First-principles data

| Crystal | Symmetry | Case | Functional | Remark | Result |
|---|---|---|---|---|---|
| WCo₅ | #189 | (101̄0) slab, thickness t = 7.5 Å | GAM | - | average DOS within approximately ±0.2 eV of the Fermi level 1.388 states/eV per atom; spin polarisation near the Fermi level -43.44 %; maximum atom-resolved spin moment 1.664 μB |
| HfNb₂B₄ | #71 | (100) slab, thickness t = 7.9 Å | rMS-RPBEl | - | average DOS within approximately ±0.2 eV of the Fermi level 0.273 states/eV per atom |
| Ti₄CuZn | - | (110)-oriented slab, ca. 10 Å thick, outermost copper exchanged for gold | HSE06 | - | average DOS within approximately ±0.2 eV of the Fermi level 0.381 states/eV per atom; spin polarisation near the Fermi level 12.13 %; maximum atom-resolved spin moment 1.212 μB |
| NaTiS₂ | - | (112̄0)-oriented slab, around 10 Å in thickness | HSE06 | - | average DOS within approximately ±0.2 eV of the Fermi level 0.242 states/eV per atom |
| ZrRhAs | P-62m | (10-10) surface, 22.9 Å film | HSE06 | doubtful: the cell's symmetry or starting geometry may have kept it from a lower structure | average DOS within approximately ±0.2 eV of the Fermi level 0.341 states/eV per atom |
| Pt₅Pd | #123 | - | HSE06 | - | average DOS within approximately ±0.2 eV of the Fermi level 1.283 states/eV per atom |
| BaPtAuBiSb | #11 | (100) slab, thickness t = 9.8 Å | r2SCAN+SOC | - | average DOS within approximately ±0.2 eV of the Fermi level 0.408 states/eV per atom |
| RhCo4 | R-3m | (10-11) surface, 8.8 Å film | PBEsol | - | average DOS within approximately ±0.2 eV of the Fermi level 1.226 states/eV per atom; spin polarisation near the Fermi level -49.59 %; maximum atom-resolved spin moment 1.915 μB |
| Th₂Ge | #140 | (101) slab, thickness t = 9.3 Å | HSE06 | - | average DOS within approximately ±0.2 eV of the Fermi level 0.778 states/eV per atom |
| Sc₄RhAu₂Ag | #166 | (112̄0) slab, thickness t = 11.8 Å | r2SCAN+SOC | - | average DOS within approximately ±0.2 eV of the Fermi level 0.700 states/eV per atom |
| ScZr2Co | Pnma | (001) surface, 8.5 Å film | HSE06 | - | average DOS within approximately ±0.2 eV of the Fermi level 0.905 states/eV per atom |
| Y₂Pt₂In | #127 | (100) slab, thickness t = 3.8 Å | r2SCAN+SOC | doubtful | average DOS within approximately ±0.2 eV of the Fermi level 0.888 states/eV per atom |
| Ru3Pt2Ag | Cm | (010) surface, 5.4 Å film | HSE06 | - | average DOS within approximately ±0.2 eV of the Fermi level 0.595 states/eV per atom |
| TiWN₂ | #156 | (112̄0) slab, thickness t = 7.6 Å | HSE06 | - | average DOS within approximately ±0.2 eV of the Fermi level 0.279 states/eV per atom |
| RuRh2NiAl4 | P4mm | (110) surface, 6.3 Å film | PBEsol | - | average DOS within approximately ±0.2 eV of the Fermi level 0.474 states/eV per atom |
| CaAlSi | #109 | (100) slab, thickness t = 6.3 Å | BEEF-vdW | - | average DOS within approximately ±0.2 eV of the Fermi level 0.691 states/eV per atom |